Calculated properties

Formula	Space group	Case	Functional	Remark	Result	experimental value
tetragonal LaCoPdP2(110) surface	P4/nmm	thickness t = 4.1 Å	HSE06	doubtful	electron affinity 3.30 eV	-
Hf3ZrSi8	Cm	-	PBEsol	-	energy of formation -0.69 eV/atom	-
In4Bi	C2/m	-	PBEsol	-	lattice constant a 9.999 Å; lattice constant b 4.678 Å; lattice constant c 7.240 Å; density 8.219 g/cm³; mean distance to the nearest neighbour 3.197 Å; β of the conventional cell 127.1 °	-
tetragonal Sr2Pd4CuGa3	P-4m2	Zn-for-Pd substitution (site 1 of 3), 25% Zn-doped	MS-B86bl	-	density of states within about 0.4 eV of the Fermi level 0.447 states/eV per atom	-
tetragonal CaPtAuAl2	P4/nmm	neutral Al vacancy (5-fold site), 30-site supercell, all Δμ = 0 relative to the elemental phases	r2SCAN	-	defect formation energy 1.41 eV	-
Mg2SnGeN4	Pc	-	HSE06@PBE	-	calculated widest gap near the Fermi level 3.006 eV; calculated gap between filled and empty levels 3.006 eV	-
monoclinic MoVSe4	Pm	-	r²SCAN+D3(BJ)	-	volume 19.9 Å³/atom	-
monoclinic Na4Cd4P2BiSb	Pm	-	TASK	doubtful: so small a gap may close between the k-points	calculated band gap 0.08 eV	-
orthorhombic La2AgCu	Pmn2_1	-	r²SCAN+D3(BJ)-ATM+SOC	-	density of states within about 0.4 eV of the Fermi level 0.861 states/eV per atom	-
monoclinic Cd2Hg3Se3Te2	Cm	-	HSE06	-	calculated gap between filled and empty levels 0.157 eV	-
orthorhombic Pd2Co2Ni2Si3	Amm2	-	r2SCAN	doubtful: a missing or small moment may come from starting with too little spin, or none	density of states within about 0.4 eV of the Fermi level 0.732 states/eV per atom	-
LaAuAgGe2	I-4m2	-	r²SCAN+rVV10	-	density of states within about 0.4 eV of the Fermi level 0.253 states/eV per atom	-
orthorhombic Ba2HfZrF12	C222	-	r2SCAN	-	volume 14.8 Å³/atom	-
trigonal TaNbW2S8	P3m1	neutral W vacancy (site 2 of 2), periodic cell with 36 atoms	r2SCAN	-	density of states within about 0.4 eV of the Fermi level 0.373 states/eV per atom	-
cubic BaFeO3	Pm-3m	V substituting for Fe, 1 in 7	r²SCAN+rVV10	doubtful: it includes the strain energy of another functional's geometry	substitution energy -4.50 eV	-
MnSe	I-4m2	neutral Se vacancy, 32-atom cell	PBEsol0	-	calculated widest gap near the Fermi level 3.142 eV; calculated gap between filled and empty levels 3.142 eV; net spin moment of the cell 0.000 μB; largest spin moment on one atom 4.498 μB	undoped MnSe (NaCl type, Fm-3m): band gap = 2.5 eV
Au7Ag2	P-31m	-	r2SCAN	-	density of states within about 0.2 eV of the Fermi level 0.250 states/eV per atom	-
hexagonal La3CoAl3Si2(10-10) surface	P-62m	thickness t = 12.2 Å	r2SCAN	-	density of states within about 0.2 eV of the Fermi level 0.536 states/eV per atom	-
orthorhombic Rb2Ni3S4(110) surface	Fmmm	thickness t = 7.5 Å	r2SCAN	-	calculated band gap 0.00 eV	-
orthorhombic Fe3Pt4Ni4	Immm	-	r2SCAN	-	lattice constant a 2.692 Å; lattice constant b 3.557 Å; lattice constant c 29.58 Å; density 13.86 g/cm³; mean distance to the nearest neighbour 2.555 Å; mean distance from Fe to its 12 nearest neighbours 2.641 Å	-
monoclinic HfZrTa2Se8	Cm	W-for-Ta substitution (site 2 of 2), 1/4 substitution	HSE06	doubtful: it includes the strain energy of another functional's geometry	substitution energy 1.75 eV	-
low-pressure Mg3BN3	-	Te-for-Mg substitution (4-fold site), 1/18 substitution	r2SCAN	doubtful: the result may have an error that comes from the set-up or the analysis	mean distance from the doped site to its 4 nearest neighbours 2.466 Å	-
monoclinic Sn2Ge2SeTe3	Cm	-	PBEsol	-	median energy of the optical transitions 1.379 eV	-
tetragonal Nb3Si2	P4/mbm	Bi-for-Si substitution, 1/12 substitution	HSE06	-	density of states within about 0.4 eV of the Fermi level 0.453 states/eV per atom	-